Al<sub>3</sub>Ti (space group I4/mmm, no. 139), stoichiometric crystal, D022 structure; RPBE + transition-state theory with r2SCAN vibrations (remark: the same calculation in r2SCAN missed its lab check on diffusion in compounds; a lower path may exist); activation energy for net-transport (non-tracer) diffusion of Ti along the c axis at 300 °C 4.77 eV; log10 D_Ti (cm²/s) at 100 °C, ∥ c, net transport, not tracer -62.9; log10 D_Ti (cm²/s) at 300 °C, ∥ c, net transport, not tracer -40.5; log10 D_Ti (cm²/s) at 400 °C, ∥ c, net transport, not tracer -34.3